1. an O vacancy near the interface of nitrided SiO2 on the polar faces of 4H-SiC, 0.6 Å into the amorphous SiO2 from interface 2, the C face, (000-1), of 4H-SiC against nitrided SiO2, total charge +1, reaction: among the atoms of Si-H-C, a step that breaks C-H and forms C-Si and O-H: r2SCAN + transition-state theory with a kT/h prefactor (remark: one path at one site in one model; a more direct path may be much lower; the products have a lower arrangement; not checked against measurements) log10 of the zero-point-corrected reverse rate per second (at 125 °C) -9.1, log10 of the zero-point-corrected reverse rate per second (at 400 °C) 0.1